Simulation summary

According to PBE+D3(BJ), a neutral selenium vacancy defect (v_Se) (next to 3 Ga) in GaInSSe [P3m1] (pure-element reservoirs, 32-atom supercell) has a formation energy of 2.94 eV.

At the PET-MAD-S 1.6 (machine-learned potential) level, a neutral phosphorus-on-ruthenium antisite defect (P_Ru) in PRuSc [P6̄2m] (pure-element reservoirs, 27-atom supercell) shows a formation energy of 1.13 eV.

According to SevenNet-0 (machine-learned potential), a neutral niobium vacancy defect (Va_Nb) (site 2 of 4) in N₈Nb₄Ta₃V [Cm] (pure-element reservoirs, 32-atom supercell) has a formation energy of 2.03 eV.

At the PET-OMat-S (machine-learned potential) level, a neutral potassium vacancy defect (v_K) in CsKO₂Tl₂ [P1̄] (pure-element reservoirs, 36-atom supercell) shows a formation energy of 1.49 eV.

At the PW91 level, a neutral Pt-on-Ga antisite (4-fold site) in PtZnGa2Al2 [R3m] (24-atom cell, from the pure elements) (remark: doubtful: it includes the strain energy of another functional's geometry) shows a formation energy of -0.77 eV.

According to r²SCAN, a neutral hafnium vacancy defect (v_Hf) in a sheet of HfTe₃ (Hf-rich environment, 32 atoms per supercell) (remark: doubtful: it includes the strain energy of another functional's geometry) has a formation energy of 4.33 eV.

At the PET-OMat-S (machine-learned potential) level, a neutral carbon vacancy defect (v_C) in C₂INb₃ [P3̄m1] (pure-element reservoirs, 24-atom supercell) shows a formation energy of 1.39 eV.

According to GGA-PBEsol, a neutral germanium vacancy defect (v_Ge) in Fe₂GeO₄ [Fd3̄m] (pure-element reservoirs, 28-atom supercell) (remark: doubtful) has a formation energy of 3.06 eV.